First-principles data

VASP (PBEsol) predicts that Ge, doped with 10^20.25 cm⁻³ Ga, grown at 800 °C has a supersaturation (μ − μ_sat) of -0.528 eV.

HSE (33% exact exchange) defect and phase energies in mass action predicts that Mg-doped GaP (10^17.35 cm⁻³) grown at 1000 °C with an anion share of 0.75 has a supersaturation (μ − μ_sat) of -0.596 eV.

HSE (33% exact exchange) defect and phase energies in mass action gives germanium-doped GaAs with a dopant concentration of 10^17.85 cm⁻³, annealed at 350 °C after growth at 1000 °C, an anion share of 0 and a hydrogen partial pressure of 10^−3.5 bar a supersaturation (μ − μ_sat) of -0.993 eV.

VASP (PBEsol) predicts that CuGaSe2 with 27% CuGaS2, doped with 10^18 cm⁻³ Mg, grown at 575 °C with anion share 0.9 and copper share 0.9 has a supersaturation (μ − μ_sat) of -0.352 eV.

HSE (33% exact exchange) defect and phase energies with PBEsol corrections in mass action gives GaAs, doped with 10^16.5 cm⁻³ Mg and 10^15 cm⁻³ O, grown at 800 °C with anion share 0.05 a supersaturation (μ − μ_sat) of 0.976 eV.

Our DFT code (r2SCAN) gives GaAs–GaP alloy (5% GaP) doped with Zn to 10^16 cm⁻³, grown at 700 °C, anion share 0 and a hydrogen partial pressure of 10^−2 bar, with a post-growth anneal at 500 °C a supersaturation (μ − μ_sat) of -1.01 eV.

HSE06 defect energies in mass-action equilibrium gives Mg-doped CuScO2 (10^19.82 cm⁻³) grown at 900 °C with an anion share of 0.7 and a Cu share of 1 a supersaturation (μ − μ_sat) of 0.00839 eV.

HSE (33% exact exchange) defect and phase energies in mass action predicts that Be-doped GaP (10^17 cm⁻³) grown at 900 °C with an anion share of 0 has a supersaturation (μ − μ_sat) of -0.684 eV.